r2SCAN+rVV10 run on Pb(001) on top of C(110) (diamond type) finished: interfacial separation = 2.04 Å
r2SCAN+rVV10 run on Sc(0001) on top of tugarinovite-structured MoO2(010) finished: interfacial separation = 0.70 Å
r2SCAN+rVV10 run on Pt(111) on top of MnP-structured NiSi(111) finished: interfacial separation = 1.64 Å
r2SCAN+rVV10 run on Bi(0001) on top of ZrO2(110) (polar orthorhombic hafnia type) finished: interfacial separation = 2.35 Å
r2SCAN+rVV10 run on Re(0001) on top of HfO2(−111) (baddeleyite type) finished: interfacial separation = 1.43 Å
r2SCAN+rVV10 run on Ni(111) on CuAlO2(01−12) (delafossite structure) finished: interfacial separation = 2.00 Å
r2SCAN+rVV10 run on AgMg(110) on CaF2(110) (fluorite structure) finished: interfacial separation = 2.14 Å
r2SCAN+rVV10 run on Ta(110) on top of HfO2(−111) (baddeleyite type) finished: interfacial separation = 1.50 Å
r2SCAN+rVV10 run on Cu(001) on top of In2O3(110) (bixbyite type) finished: interfacial separation = 1.82 Å
r2SCAN+rVV10 run on Mg(0001) on top of BN(110) (zinc blende type) finished: interfacial separation = 1.87 Å
r2SCAN+rVV10 run on Ni(111) on top of zircon-structured YVO4(110) finished: interfacial separation = 1.49 Å
r2SCAN+rVV10 run on W(110) on top of Sr-terminated orthorhombic perovskite-structured SrHfO3(101) finished: interfacial separation = 2.40 Å
r2SCAN+rVV10 run on Co(0001) on CaWO4(001) (scheelite structure) finished: interfacial separation = 1.61 Å
r2SCAN+rVV10 run on Ba(110) on top of Fe2P-structured Pd2Si(11−21) finished: interfacial separation = 2.19 Å
r2SCAN+rVV10 run on CuZn(110) on top of ilmenite-structured ZnTiO3(0001) finished: interfacial separation = 1.92 Å
r2SCAN+rVV10 run on Au(001) on Sr2TiO4(001) (K2NiF4 structure) finished: interfacial separation = 2.53 Å
r2SCAN+rVV10 run on Al3Sc(111) on MgO(110) (rock salt structure) finished: interfacial separation = 2.12 Å
r2SCAN+rVV10 run on Sr(001) on top of rock salt-structured ScN(001) finished: interfacial separation = 2.66 Å
r2SCAN+rVV10 run on Au(111) on Bi2O3(−101) (bismite structure) finished: interfacial separation = 2.31 Å
r2SCAN+rVV10 run on Ni(111) on top of fluorite-structured BaF2(111) finished: interfacial separation = 2.22 Å
r2SCAN+rVV10 run on Tl(0001) on MgWO4(−111) (wolframite structure) finished: interfacial separation = 2.11 Å
r2SCAN+rVV10 run on Ag(111) on WO3(−101) (monoclinic tungsten trioxide structure) finished: interfacial separation = 1.72 Å
r2SCAN+rVV10 run on Pt(001) on top of rutile-structured SnO2(110) finished: interfacial separation = 1.57 Å
r2SCAN+rVV10 run on Cu(111) on top of monazite-structured LaPO4(001) finished: interfacial separation = 1.94 Å
r2SCAN+rVV10 run on Be(0001) on BAs(110) (zinc blende structure) finished: interfacial separation = 1.75 Å
r2SCAN+rVV10 run on Re(0001) on top of TaN(110) (rock salt type) finished: interfacial separation = 2.04 Å
r2SCAN+rVV10 run on Bi(0001) on top of zircon-structured YVO4(110) finished: interfacial separation = 2.73 Å
r2SCAN+rVV10 run on Ba(110) on top of rhombohedral perovskite-structured LaAlO3(11−20) finished: interfacial separation = 2.16 Å
r2SCAN+rVV10 run on Co(0001) on top of rhenium trioxide-structured ReO3(110) finished: interfacial separation = 1.15 Å
r2SCAN+rVV10 run on CuPd(110) on top of A-type sesquioxide-structured La2O3(0001) finished: interfacial separation = 1.96 Å
r2SCAN+rVV10 run on Ru(0001) on top of wolframite-structured MgWO4(010) finished: interfacial separation = 2.04 Å
r2SCAN+rVV10 run on TiAl(101) on top of olivine-structured BeAl2O4(100) finished: interfacial separation = 2.05 Å